[harmonic transition-state theory on rev-vdW-DF2] Ru(acac)2(CO)2* ⟶ Ru(CH3C(O)CHC(CH2)O)(acac)(CO)2* + H* over Ru(0001) at a precoverage of 5.0 O nm⁻², 1.59 nm² cell, acac: acetylacetonate (remark: this method missed its lab check on clean surfaces' barriers; any barrier to entering the layer is left out; may be too fast, as any rise to the separated fragments isn't counted): log10 of the reactive uptake coefficient at 300 °C, excluding site blocking by the layer = 0.0
[harmonic transition-state theory on r2SCAN+rVV10//rev-vdW-DF2] the reaction WO2Cl2* → WOCl2* + O* on Si-terminated tetragonal WSi2(112) precovered with 7.2 H per nm², 1.24 nm² cell (remark: the same calculation in rev-vdW-DF2 missed its lab check on clean surfaces' barriers; may be too fast, as any rise to the separated fragments isn't counted): log10 of the reactive uptake coefficient at 300 °C, excluding site blocking by the layer = 0.0
[harmonic transition-state theory on RPBE//rev-vdW-DF2] MoO2Cl2(ads) → MoO2Cl(ads) + Cl(ads) on Mo3Si(110) (Si termination, O precoverage 11.8 nm⁻²), cell cross-section 1.35 nm^2 (remark: the layer has a lower arrangement that the search missed; the surface itself rearranges; the layer rearranges into a higher form than its reference, and a lower one may exist; any barrier to entering the layer is left out): log10 of the reactive uptake coefficient at 300 °C, excluding site blocking by the layer = -18.9
[harmonic transition-state theory on optB88-vdW//rev-vdW-DF2] dissociation of adsorbed NH3 to adsorbed NH2 and H on Rh(211) with 1.7 preadsorbed acetylacetonate ligands per nm², 1.78 nm² cell, acac: acetylacetonate (remark: the same calculation in rev-vdW-DF2 missed its lab check on clean surfaces' barriers; any barrier to entering the layer is left out): log10 of the reactive uptake coefficient at 300 °C, excluding site blocking by the layer = -0.6
[harmonic transition-state theory on optB88-vdW//rev-vdW-DF2] reaction MoH2(EtCp)2* → MoH(EtCp)2* + H* on Mo(110) precovered with 1.7 (EtCp) per nm², cell cross-section 1.75 nm^2 (remark: the same calculation in rev-vdW-DF2 missed its lab check on clean surfaces' barriers; may be too fast, as any rise to the separated fragments isn't counted): log10 of the reactive uptake coefficient at 300 °C, excluding site blocking by the layer = 0.0
[harmonic transition-state theory on rev-vdW-DF2] reaction NiCp(NO)* → Ni(Cp)* + NO* on Al/Ni-terminated NiAl(110) precovered with 4.3 C2H5 per nm², cell cross-section 0.94 nm^2 (remark: this method missed its lab check on clean surfaces' barriers; the barrier may be too high, as the path starts above the reactants' lowest state; the layer rearranges into a higher form than its reference, and a lower one may exist; may be too fast, as any rise to the separated fragments isn't counted): log10 of the reactive uptake coefficient at 300 °C, excluding site blocking by the layer = 0.0
[harmonic transition-state theory on r2SCAN+rVV10//rev-vdW-DF2] reaction Sc(MeCp)3* → Sc(cyclo[C(CH2)CHCHCHCH])(MeCp)2* + H* on Al/Sc-terminated Al3Sc(111) precovered with 3.4 C2H5 per nm², cell cross-section 2.03 nm^2 (remark: the same calculation in rev-vdW-DF2 missed its lab check on clean surfaces' barriers; the surface itself rearranges; the layer rearranges into a higher form than its reference, and a lower one may exist; any barrier to entering the layer is left out; may be too fast, as any rise to the separated fragments isn't counted): log10 of the reactive uptake coefficient at 300 °C, excluding site blocking by the layer = -9.7
[harmonic transition-state theory on rev-vdW-DF2] TiI4(ads) → TiI3(ads) + I(ads) on Al3Ti(110) (Al termination, Ti precoverage 17.9 nm⁻²), cell cross-section 1.4 nm^2 (remark: this method missed its lab check on clean surfaces' barriers; the program warned about an electronic state; may be too fast, as any rise to the separated fragments isn't counted): reactive sticking coefficient at 300 °C (log10) = 0.0
[harmonic transition-state theory on RPBE//rev-vdW-DF2] reaction Ir(C2H4)2(acac)* → Ir(CH3C(O)CC(CH3)O)(C2H4)2* + H* on Ir(111) precovered with 5.6 NH per nm², 1.61 nm² cell, acac: acetylacetonate (remark: the layer has a lower arrangement that the search missed; the layer rearranges into a higher form than its reference, and a lower one may exist; the search may have missed a lower arrangement of the layer; may be too fast, as any rise to the separated fragments isn't counted): log10 of the reactive uptake coefficient at 300 °C, excluding site blocking by the layer = -31.9
[harmonic transition-state theory on rev-vdW-DF2] SiH2I2(ads) → SiHI2(ads) + H(ads) on TaSi2(10-12) (Si termination, F precoverage 15.7 nm⁻²), cell cross-section 1.53 nm^2 (remark: this method missed its lab check on clean surfaces' barriers; the layer has a lower arrangement that the search missed; the surface itself rearranges; the layer rearranges into a lower form than its reference; the search may have missed a lower arrangement of the layer; may include a further rebuilding of the surface): log10 of the reactive uptake coefficient at 300 °C, excluding site blocking by the layer = -10.8
[harmonic transition-state theory on rev-vdW-DF2] HF(ad) → F(ad) + H(ad) on the Si-terminated tetragonal MoSi2(112) slab pre-dosed with 16.9 F per nm², cell cross-section 1.24 nm^2 (remark: this method missed its lab check on clean surfaces' barriers; the layer has a lower arrangement that the search missed; the barrier may be too high, as the path starts above the reactants' lowest state; the surface itself rearranges; the layer rearranges into a higher form than its reference, and a lower one may exist; may include a further rebuilding of the surface): log10 of the reactive uptake coefficient at 300 °C, excluding site blocking by the layer = -9.9
[harmonic transition-state theory on r2SCAN+rVV10//rev-vdW-DF2] reaction Ni(iPr-amd)2* → Ni(iPr-amd)* + iPr-amd* on Ni/Si-terminated NiSi(111) precovered with 2.6 Si per nm², 1.54 nm² cell, iPr-amd: N,N'-diisopropylacetamidinate (remark: the same calculation in rev-vdW-DF2 missed its lab check on clean surfaces' barriers; the path may rise further; only an estimate, as no saddle converged; may be too fast, as any rise to the separated fragments isn't counted): reactive sticking coefficient at 300 °C (log10) = 0.0
[harmonic transition-state theory on optB88-vdW//rev-vdW-DF2] reaction Co(tmeda)Cl2* → Co(CH3N(CH2)CH2CH2N(CH3)CH3)Cl2* + H* on Co/Si-terminated CoSi(100) precovered with 6.4 Cl per nm², 1.56 nm² cell, tmeda: tetramethylethylenediamine (remark: the same calculation in rev-vdW-DF2 missed its lab check on clean surfaces' barriers; the barrier may be too low, as DFT didn't follow the whole path; any barrier to entering the layer is left out; may be too fast, as any rise to the separated fragments isn't counted): log10 of the reactive uptake coefficient at 300 °C, excluding site blocking by the layer = -5.3
[harmonic transition-state theory on rev-vdW-DF2] the reaction Si3H8* → SiH3SiH2SiH2* + H* on Si-terminated C54-TiSi2(111) precovered with 15.4 F per nm², 1.36 nm² cell (remark: this method missed its lab check on clean surfaces' barriers; the layer has a lower arrangement that the search missed; the surface itself rearranges; counts from the reactant's rearranged layer; may include a further rebuilding of the surface): log10 of the reactive uptake coefficient at 300 °C, excluding site blocking by the layer = -14.8
[harmonic transition-state theory on rev-vdW-DF2] the reaction Si2Cl6* → SiCl2SiCl3* + Cl* on Si-terminated CoSi2(111) precovered with 5.4 CH2CHCH2 per nm², 1.12 nm² cell (remark: this method missed its lab check on clean surfaces' barriers; the barrier may be too high, as the path starts above the reactants' lowest state; the surface itself rearranges; the layer rearranges into a higher form than its reference, and a lower one may exist; the barrier may be too low, as DFT didn't follow the whole path; may be too fast, as any rise to the separated fragments isn't counted): log10 of the reactive uptake coefficient at 300 °C, excluding site blocking by the layer = -11.0